## beta-tin-type InSb in I-4m2, -0.5% biaxial strain in the (001) plane
r2SCAN results
density of states within about 0.2 eV of the Fermi energy: 0.381 states/eV per atom
average electron speed at the Fermi level: 12.56 10⁵ m/s
energy difference ΔE with respect to the unstrained lattice: 0.377 meV atom⁻¹
mean in-plane stress σ$_{∥}$ (positive = tensile): -0.533 GPa

## TiTaRuCo in P4mm, tetragonal
r2SCAN results
density of states within about 0.2 eV of the Fermi energy: 0.480 states/eV per atom
average electron speed at the Fermi level: 3.531 10⁵ m/s
electron spin polarization in an energy window around E$_{F}$: 46.92 %
largest atomic spin magnetic moment: 1.609 Bohr magnetons

## CaTiO$_{2}$Te in P3m1, trigonal, sheared by +2.25% between the [0001] and [1-100] axes
PBE results
density of states within about 0.2 eV of the Fermi energy: 0.242 states/eV per atom
energy difference ΔE with respect to the unstrained lattice: 1.093 meV atom⁻¹
shear stress τ: 0.911 GPa

## LiMg$_{2}$Pt in Fm-3m, cubic, biaxial ε$_{∥}$ = +1%, (001) plane
PBE results
density of states within about 0.2 eV of the Fermi energy: 0.374 states/eV per atom
average electron speed at the Fermi level: 8.094 10⁵ m/s
energy difference ΔE with respect to the unstrained lattice: 0.775 meV atom⁻¹
mean in-plane stress σ$_{∥}$ (positive = tensile): 0.829 GPa

## CrTiZrN$_{3}$ in Imm2, orthorhombic, +1% equibiaxial strain in (001), other strain components zero
PBE results
density of states within about 0.2 eV of the Fermi energy: 0.357 states/eV per atom
electron spin polarization in an energy window around E$_{F}$: -19.23 %
largest atomic spin magnetic moment: 2.178 Bohr magnetons
energy difference ΔE with respect to the unstrained lattice: 3.504 meV atom⁻¹
mean in-plane stress σ$_{∥}$ (positive = tensile): 5.540 GPa

## zirconium mononitride in P6$_{3}$/mmc, hexagonal, initial structure: P-3m1
PBE results
density of states within about 0.2 eV of the Fermi energy: 0.264 states/eV per atom
total energy with respect to the P63/mmc structure: 0.00 meV atom⁻¹

## Ti$_{3}$Pd$_{3}$GeSi$_{2}$ in P-62m, hexagonal
WC results
density of states within about 0.2 eV of the Fermi energy: 0.541 states/eV per atom

## Li2AgAu in Fm-3m
PBE results
density of states within about 0.2 eV of the Fermi energy: 0.265 states/eV per atom
average electron speed at the Fermi level: 9.672 10⁵ m/s
G$_{H}$: 15.15 GPa
Hill-averaged Young's modulus: 41.33 GPa
stiffness matrix element C11: 55.45 GPa
stiffness matrix element C12: 48.00 GPa

## C11b TaNi$_{2}$, under 15 GPa
PBE results
density of states within about 0.2 eV of the Fermi energy: 0.431 states/eV per atom
average electron speed at the Fermi level: 4.263 10⁵ m/s

## Co$_{5}$Cu$_{3}$ in P-6m2, hexagonal, biaxial ε$_{∥}$ = +1.2%, (0001) plane
PBE results
density of states within about 0.2 eV of the Fermi energy: 0.821 states/eV per atom
electron spin polarization in an energy window around E$_{F}$: -59.83 %
largest atomic spin magnetic moment: 1.752 Bohr magnetons
energy difference ΔE with respect to the unstrained lattice: 3.234 meV atom⁻¹
mean in-plane stress σ$_{∥}$ (positive = tensile): 4.165 GPa

## VTaSe$_{4}$ in P-6m2, hexagonal, biaxial ε$_{∥}$ = +1.6%, (0001) plane
PBE+rVV10L results
density of states within about 0.2 eV of the Fermi energy: 0.658 states/eV per atom
electron spin polarization in an energy window around E$_{F}$: -25.81 %
largest atomic spin magnetic moment: 0.896 Bohr magnetons

## TaPt$_{3}$ in Pmmn, orthorhombic, biaxial ε$_{∥}$ = -2%, (001) plane
r2SCAN results
density of states within about 0.2 eV of the Fermi energy: 0.514 states/eV per atom
energy difference ΔE with respect to the unstrained lattice: 19.27 meV atom⁻¹
mean in-plane stress σ$_{∥}$ (positive = tensile): -10.07 GPa